With DFT (PBEsol), we obtain for the (11-20) surface of Hf2TiVN4 [R-3m] (7.7 Å film) a density of states N(E) averaged over approximately E$_F$ ± 0.2 eV of 0.549 states/eV per atom, a spin polarization near the Fermi level of 4.42 % and a largest single-site spin moment (m$_{max}$) of 0.503 Bohr magnetons.

Calculations on the (100) surface of Co2Pt [Pnma] (10.3 Å film) with mBEEF yield a density of states N(E) averaged over approximately E$_F$ ± 0.2 eV of 0.727 states/eV per atom, a spin polarization near the Fermi level of -62.91 % and a largest single-site spin moment (m$_{max}$) of 2.097 Bohr magnetons.